Computed values

HSE predicts that ZnSrHg2O4 in P2/m, No. 10 has a mean electron effective mass of 0.51 electron masses.

GGA-PBEsol predicts that a neutral Nb-on-Co antisite (site 6 of 6) in Nb3MoCo8 in Cm (36-atom cell, from the pure elements) has a formation energy of 0.36 eV.

vdW-DF2 gives a (001)-oriented surface of CuRu6Ta5 in Immm, No. 71 (19.7 Å film) (remark: doubtful: it includes the strain energy of another functional's geometry) a surface energy of 1.78 J/m².

r2SCAN+rVV10 predicts that the (11-20) surface of LaFe2Si in R-3m (4.0 Å film) has a net magnetic moment of 1.25 μB per atom.

r²SCAN predicts that the neutral point defect V_Si (4-fold site) in Au4MgBa2Si3 in P-4m2, No. 115 (40-atom cell) has a density of states within about 0.4 eV of the Fermi level of 0.427 states/eV per atom.

r²SCAN predicts that Zn12SbAs7O24 in P1, No. 1 has a longitudinal speed of sound in a polycrystal of 3.580 km/s, a transverse speed of sound in a polycrystal of 1.985 km/s and an elastic Debye temperature of 263.6 K.

r²SCAN gives the (10-10) surface of CaMgAl in P-62m (20.3 Å film) a mean distance to the nearest neighbour of 3.008 Å, a distance between the film's outermost nuclei of 19.09 Å and a shortest distance between two atoms of 2.867 Å.

N12 predicts that the point defect Mg_In (6-fold site) in In3S4 in I41/amd, No. 141 (1 in 12) has a density of states within about 0.4 eV of the Fermi level of 0.294 states/eV per atom.